DFT results

Within DD-PBE0 on HSE06 geometries, a W interstitial (W_{i}) in monoclinic hafnium oxide (charge -1, spin 1/2, about C1 symmetry, nucleus: O with 4 Hf at 2.15 to 2.26 Å, 3.03 Å from the atom with the most spin) is found to have an isotropic hyperfine interaction with the oxygen-17 nucleus of -43.3 MHz, an A_dip(¹⁷O) (A∥ = A_iso + 2A_dip) of -6.67 MHz, a ¹⁷O quadrupole coupling constant of -0.62 MHz and a Voronoi spin population of the atom of 0.070 electrons.
The P-Mg pair (P_{Si}–Mg_{Si}) in quartz (silica) (P3_221) (charge 0, spin 1/2, about C1 symmetry, nucleus: O with 1 Si at 1.56 Å and 1 Mg at 1.83 Å, 3.05 Å from the atom with the most spin) was studied in r2SCAN on HSE06 geometries (remark: HSE06, which gave the structure, may spread the hole too far; in a test radical the isotropic part was over 25% off the all-electron value), where its isotropic hyperfine interaction with the oxygen-17 nucleus equals -7.17 MHz and its A_dip(¹⁷O) (A∥ = A_iso + 2A_dip) equals -12.1 MHz.